| Formula | Symmetry | Theory | net spin moment [μB/atom] |
|---|---|---|---|
| Mg$_2$OsH$_6$ | Fm$\bar{3}$m, No. 225 | r²SCAN | 0.0 |